Simulation summary

r2SCAN+rVV10 gives the reaction Si2H6(g) → SiH3* + SiH3* (dissociative adsorption; SiH3 goes to the Ga atom and SiH3 to the As atom) at two bonded surface atoms (bare Ga and bare As) on bare GaAs(110) (surface cell area 1.35 nm²) a ΔZPE‡ (transition state minus adsorbed state) of -0.04 eV, a ΔZPE of the transition state relative to the separated reactants of -0.02 eV, a ΔE_ZPE of adsorption, prior to reaction of 0.03 eV and a zero-point vibrational contribution to the energy of reaction, with the separated reactants as the zero of energy and the product as the final state of 0.03 eV.